[r²SCAN+U] NiAs2O4 (#135), oxygen interstitial (O_i): single-atom oxygen binding energy in the host = 0.95 eV, lattice volume expansion due to a single oxygen interstitial = 3.8 Å^3, change in the cell's net magnetic moment due to a single oxygen interstitial = 0.00 μB, magnitude of the relaxation volume of a single O interstitial = 3.8 Å^3
[r²SCAN+rVV10] trirutile-type LiNbMoO6: calculated VBM–CBM gap = 2.46 eV
[r2SCAN meta-GGA] Zn2Pt3O8 (#212): enthalpy of formation = -0.87 eV per atom
[DFT-LDA] Ta3Ir4Zn (#10): net spin moment = 0.00 μB/atom
[r2SCAN meta-GGA] LaTaON2 (Pna21): mean atomic volume = 13.3 A^3/atom
[r2SCAN meta-GGA] Mn3CdB (Pm-3m): enthalpy of formation = -0.06 eV per atom
[r2SCAN meta-GGA] MnFeAs2 (#12): net spin moment = 1.47 μB/atom
[r2SCAN meta-GGA] (31-3)-oriented Mo5Al13 surface (#12): vacuum work function = 4.57 eV
[HSE06 hybrid DFT] ZnBeSe2 (#33): calculated VBM–CBM gap = 3.70 eV
[r2SCAN meta-GGA] (015)-oriented Nb4WSb4O19 surface (#9): specific surface energy = 0.75 J m-2
[r2SCAN meta-GGA] CaNiPt4 (Cmmm): crystal density = 14.18 g cm⁻³, cohesive energy = 5.45 eV per atom, density of states at the Fermi level = 0.68 per eV per atom
[r²SCAN+rVV10] copper(II) tetracyanoborate (#12): crystal density = 1.74 g cm⁻³, E_compound − E_competing phases = 633 meV per atom, cohesive energy = 5.82 eV per atom
[r2SCAN meta-GGA] PbZr2O6 (#61): rigidity modulus = 74 GPa, Young's modulus = 192 GPa
[HSE06 hybrid DFT] RbCu2I3 (#62): calculated VBM–CBM gap = 3.61 eV
[r²SCAN+rVV10] (20-3)-oriented Na13Ta3W2Se20 surface (#9): specific surface energy = 0.24 J m-2
[r²SCAN+U] (110)-oriented La19Ni11O40 surface (#1), on: anion: H adsorption energy at an anion site = -1.55 eV